Calculated properties

NdYCl3 (C2/m)
functional: r2SCAN+rVV10
LTC in the direction of easiest heat flow at room temperature from the phonon Boltzmann equation at the r2SCAN level: 6.41 W/m-K

Cd3STe2 (P3m1)
functional: DFT-r2SCAN
LTC in the direction of easiest heat flow at room temperature from the phonon Boltzmann equation at the r2SCAN level: 3.65 W/m-K
direction-averaged phonon thermal conductivity of the isotopically pure crystal at room temperature from the Boltzmann transport equation with r2SCAN: 3.64 W/m-K
Γ_4ph/Γ_total of heat-carrying phonons at room temperature (r2SCAN, BTE): 27.2 %
phonon mean free path at which the normalized cumulative κ_L reaches 0.5 (BTE with r2SCAN, T = 300 K): 115.4 nm
aa component of the lattice thermal conductivity tensor at room temperature (BTE with r2SCAN force constants): 3.65 W/m-K
κ_ph(300 K) parallel to b from the Peierls–Boltzmann equation at the r²SCAN level: 3.65 W/m-K

Hf(CN2)2 (Pbcn)
functional: DFT-r2SCAN
LTC in the direction of easiest heat flow at room temperature from the phonon Boltzmann equation at the r2SCAN level: 2.76 W/m-K
r2SCAN gain in phonon thermal conductivity at room temperature with all elements monoisotopic: 0.29 %

CuGaTeS (Cc)
functional: DFT-r2SCAN
LTC in the direction of easiest heat flow at room temperature from the phonon Boltzmann equation at the r2SCAN level: 8.90 W/m-K

Zn3MoN4 (Pmn21)
functional: DFT-r2SCAN
LTC in the direction of easiest heat flow at room temperature from the phonon Boltzmann equation at the r2SCAN level: 35.15 W/m-K

P2SrZn2 (P-3m1)
functional: r2SCAN+rVV10
LTC in the direction of easiest heat flow at room temperature from the phonon Boltzmann equation at the r2SCAN level: 10.25 W/m-K

NaPSn (P6_3mc)
functional: r2SCAN+rVV10
LTC in the direction of easiest heat flow at room temperature from the phonon Boltzmann equation at the r2SCAN level: 5.16 W/m-K

α-PbO2-type stannic oxide (Pbcn)
functional: r2SCAN+rVV10
LTC in the direction of easiest heat flow at room temperature from the phonon Boltzmann equation at the r2SCAN level: 31.80 W/m-K

In6WO12 (R-3)
functional: DFT-r2SCAN
LTC in the direction of easiest heat flow at room temperature from the phonon Boltzmann equation at the r2SCAN level: 4.07 W/m-K

Cu2GeS3SeZn (Cm)
functional: DFT-r2SCAN
LTC in the direction of easiest heat flow at room temperature from the phonon Boltzmann equation at the r2SCAN level: 7.94 W/m-K

ordered In0.2Al0.8Sb (Imm2)
functional: r2SCAN+rVV10
LTC in the direction of easiest heat flow at room temperature from the phonon Boltzmann equation at the r2SCAN level: 23.66 W/m-K

magnesium aluminum oxide spinel
functional: DFT-r2SCAN
LTC in the direction of easiest heat flow at room temperature from the phonon Boltzmann equation at the r2SCAN level: 35.72 W/m-K

AlCoFeTi (F-43m)
functional: DFT-r2SCAN
LTC in the direction of easiest heat flow at room temperature from the phonon Boltzmann equation at the r2SCAN level: 71.99 W/m-K

defect chalcopyrite zinc gallium sulfide
functional: DFT-r2SCAN
LTC in the direction of easiest heat flow at room temperature from the phonon Boltzmann equation at the r2SCAN level: 18.30 W/m-K

AgIn3P2Te2 (P-4m2)
functional: DFT-r2SCAN
LTC in the direction of easiest heat flow at room temperature from the phonon Boltzmann equation at the r2SCAN level: 3.08 W/m-K

olivine-type dicalcium germanate
functional: DFT-r2SCAN
LTC in the direction of easiest heat flow at room temperature from the phonon Boltzmann equation at the r2SCAN level: 8.07 W/m-K

AlCuTe4Zn2 (I-42m)
functional: DFT-r2SCAN
LTC in the direction of easiest heat flow at room temperature from the phonon Boltzmann equation at the r2SCAN level: 11.32 W/m-K

Mg4Se3S (R3m)
functional: r2SCAN+rVV10
LTC in the direction of easiest heat flow at room temperature from the phonon Boltzmann equation at the r2SCAN level: 18.15 W/m-K

AgCuAl2Te4 (I-4)
functional: r2SCAN+rVV10
LTC in the direction of easiest heat flow at room temperature from the phonon Boltzmann equation at the r2SCAN level: 4.18 W/m-K

X1-erbium oxyorthosilicate
functional: DFT-r2SCAN
LTC in the direction of easiest heat flow at room temperature from the phonon Boltzmann equation at the r2SCAN level: 3.25 W/m-K

MgO6Sr2U (P2_1/c)
functional: DFT-r2SCAN
LTC in the direction of easiest heat flow at room temperature from the phonon Boltzmann equation at the r2SCAN level: 3.66 W/m-K

ZnGeAsP (I212121)
functional: DFT-r2SCAN
LTC in the direction of easiest heat flow at room temperature from the phonon Boltzmann equation at the r2SCAN level: 23.24 W/m-K
r2SCAN gain in phonon thermal conductivity at room temperature with all elements monoisotopic: 4.1 %

Bi2In2Se5 (P-3m1), temperature: 300
functional: r2SCAN+rVV10
LTC in the direction of easiest heat flow at room temperature from the phonon Boltzmann equation at the r2SCAN level: 4.33 W/m-K
direction-averaged phonon thermal conductivity of the isotopically pure crystal at room temperature from the Boltzmann transport equation with r2SCAN: 3.08 W/m-K
Γ_4ph/Γ_total of heat-carrying phonons at room temperature (r2SCAN, BTE): 11.0 %
phonon mean free path at which the normalized cumulative κ_L reaches 0.5 (BTE with r2SCAN, T = 300 K): 34.4 nm
aa component of the lattice thermal conductivity tensor at room temperature (BTE with r2SCAN force constants): 4.33 W/m-K
κ_ph(300 K) parallel to b from the Peierls–Boltzmann equation at the r²SCAN level: 4.33 W/m-K

BiLaO3 (R3c)
functional: r2SCAN+rVV10
LTC in the direction of easiest heat flow at room temperature from the phonon Boltzmann equation at the r2SCAN level: 2.81 W/m-K

CuPt2Se4 (Fd-3m), temperature: 300
functional: r2SCAN+rVV10
remark: without scattering by electrons; metallic, and in good metals electrons carry most of the heat; the lattice part leaves out scattering by electrons, so may be too high
LTC in the direction of easiest heat flow at room temperature from the phonon Boltzmann equation at the r2SCAN level: 7.19 W/m-K
direction-averaged phonon thermal conductivity of the isotopically pure crystal at room temperature from the Boltzmann transport equation with r2SCAN: 7.28 W/m-K
aa component of the lattice thermal conductivity tensor at room temperature (BTE with r2SCAN force constants): 7.19 W/m-K
κ_ph(300 K) parallel to b from the Peierls–Boltzmann equation at the r²SCAN level: 7.19 W/m-K
lattice thermal conductivity κ_L in the c direction at room temperature from the phonon BTE with the r2SCAN functional: 7.19 W/m-K

AgZn2InTe4 (I-42m)
functional: DFT-r2SCAN
LTC in the direction of easiest heat flow at room temperature from the phonon Boltzmann equation at the r2SCAN level: 3.87 W/m-K
r2SCAN gain in phonon thermal conductivity at room temperature with all elements monoisotopic: 0.85 %

GeSSe (P2_1/c)
functional: r2SCAN+rVV10
LTC in the direction of easiest heat flow at room temperature from the phonon Boltzmann equation at the r2SCAN level: 4.11 W/m-K

BeSiAsP (Cc)
functional: r2SCAN+rVV10
LTC in the direction of easiest heat flow at room temperature from the phonon Boltzmann equation at the r2SCAN level: 82.79 W/m-K

AgInMg2Te4 (I-42m)
functional: r2SCAN+rVV10
LTC in the direction of easiest heat flow at room temperature from the phonon Boltzmann equation at the r2SCAN level: 2.53 W/m-K

orthorhombic GeS (Pnma)
functional: r2SCAN+rVV10
LTC in the direction of easiest heat flow at room temperature from the phonon Boltzmann equation at the r2SCAN level: 11.06 W/m-K

Ba3O7Sr4 (Immm)
functional: DFT-r2SCAN
LTC in the direction of easiest heat flow at room temperature from the phonon Boltzmann equation at the r2SCAN level: 2.54 W/m-K

Mg2CdZnS4 (I-42m)
functional: DFT-r2SCAN
LTC in the direction of easiest heat flow at room temperature from the phonon Boltzmann equation at the r2SCAN level: 10.93 W/m-K